According to PBEsol, RbBr2I (space group P4/mmm) has a cell volume per atom of 55.5 A^3/atom. At the PBEsol level, InAlAsSb (space group R3m) shows a cell volume per atom of 28.5 A^3/atom.